When the reaction PFCl(g) + e⁻ → PCl(g) + F⁻(g) is calculated with PBE0-D3(BJ)//ωB97X-D3(BJ) (remark: not checked against measurements), the thermochemical threshold at 0 K is 1.53 eV.